Computed values

r²SCAN ΔSCF on r²SCAN+rVV10 geometries run on bare Al(111), surface Al atom (bonded to 9 Al, and to Ta of the adsorbate; 0.1 Å below the adsorbate-free surface's top heavy atom; one of 2 alike) beside the adsorbed product of the step TaCl5 → TaCl4* + Cl*, coverage 0.91 per nm² (remark: its lab check passed, but had no case like this; the product may have lower forms) finished: BE(Al 2p3/2) relative to the Fermi edge with single-line experimental calibration = 72.39 eV, Al 2p3/2 binding energy shift relative to the substrate peak = -0.26 eV, Al 2p3/2 initial-state shift vs. the substrate line = -0.31 eV, final-state component of the Al 2p3/2 CLS (referenced to the substrate line) = 0.05 eV